Q: What does LDA give for Cs2ClBr (P4/mmm) (+2.4% biaxial strain in the (001) plane)?
A: The energy relative to the unstrained structure is 5.767 meV/atom and the mean in-plane stress (negative in compression) is 1.105 GPa.

Task: estimate the PBEsol result for MoCo9 (P-6m2) (+0.8% biaxial strain parallel to (0001)).
Answer: a 2.533 angstrom, c lattice constant 19.91 angstrom, mass density 9.406 g/cm^3, mean nearest-neighbor separation 2.442 angstrom, shortest Co–neighbor distance in the first coordination shell 2.429 angstrom and d_max from Co to its first coordination shell 2.615 angstrom

Task: estimate the r2SCAN result for LiCd3 (P63/mmc).
Answer: V/N 19.6 Å³/atom

Q: What does PBE give for Mg4CBr4 (I4/mmm) (at 6 GPa)?
A: The average electron effective mass is 0.15 m_0.

Q: What does MACE-MPA-0 (machine-learned potential) give for cadmium aluminum oxide (Pnma)?
A: The lowest Γ-point phonon frequency excluding acoustic modes (imaginary reported as negative) is -157.2 1/cm.

Q: What does LDA give for GeSb2S4 (R3m) (+0.75% biaxial strain parallel to (0001))?
A: The V/N is 21.9 Å³/atom.

Task: estimate the vdW-DF-cx result for ordered In0.4Ga0.6Sb (I-4m2) (+2.4% biaxial strain parallel to (001)) (remark: doubtful).
Answer: energy relative to the unstrained structure 7.094 meV/atom

Q: What does LDA give for CsKO (F-43m) (-0.8% biaxial strain parallel to (111))?
A: The a is 6.600 angstrom, the mass density is 4.346 g/cm^3, the mean nearest-neighbor separation is 2.837 angstrom, the shortest O–neighbor distance in the first coordination shell is 2.829 angstrom, the d_max from O to its first coordination shell is 2.943 angstrom and the strain along the (111) plane normal is 1.850 %.

Q: What does GFN1-xTB (tight binding) give for SnSi5C6 (P3m1) (-4.5% biaxial strain parallel to (0001))?
A: The theoretical minimum direct energy gap is 2.382 eV.

Q: What does PET-OMat-S (machine-learned potential) give for Ti2ZnSn (Pmmm) (at 6 GPa)?
A: The V/N is 16.6 Å³/atom.

Q: What does PBEsol give for LiVF3 (R-3) (-4.5% biaxial strain in the (0001) plane) (remark: doubtful)?
A: The energy relative to the unstrained structure is 12.77 meV/atom.

Q: What does PBEsol give for MoFeIn (I4mm)?
A: The net magnetization is 0.37 μ_B/atom.

Task: estimate the LDA result for ZrNbCN (P4mm) (ε_[001] = +3%, uniaxial).
Answer: density of states within about 0.4 eV of the Fermi energy 0.389 states/eV per atom

Q: What does CHGNet 0.3.0 (machine-learned potential) give for La2FeScO6 (R-3)?
A: The V/N is 13.0 Å³/atom.

Q: What does PBEsol give for CeS (Fm-3m) (remark: without LO-TO splitting)?
A: The highest-frequency Γ mode without LO–TO splitting is 292 1/cm.

Task: estimate the LDA result for SnSSe (P3m1) (same cell size and shape as GeSSe) (remark: doubtful: the gap is so narrow that the bands may be crossed or inverted).
Answer: theoretical minimum direct energy gap 1.191 eV